crystal & case & theory & remark & initial-state part of the N 1s shift (relative to N bonded to 2 C and Hf in gaseous Hf(NEtMe)4, after adding the adsorbate-free surface's work function) [eV] \\
\hline
clean TiN(100) surface & N atom (bonded to 2 C and Hf, and to Ti of the surface; one of 3 alike) of intact adsorbed Hf(NEtMe)4, adsorbed at an areal density of 0.56/nm² & r2SCAN ΔSCF on r2SCAN+rVV10 geometries & not checked against measurements & 0.95 \\